| Formula | Space group | Theory | Result |
|---|---|---|---|
| IrY₄SeS₂ | #10 | r2SCAN meta-GGA | bulk modulus B 78 GPa |
| hexagonal CdTe | - | r2SCAN+rVV10 shifted to the HSE06 gap | calculated onset energy in excess of the band gap E_g 0.06 eV; optical absorption edge at 10 μm⁻¹ (direct transitions only) 3.04 eV; direct contribution to the absorption coefficient at 589 nm 4.4 per μm; ideal PCE at 0.5 μm absorber thickness (direct transitions only) 28.0 % |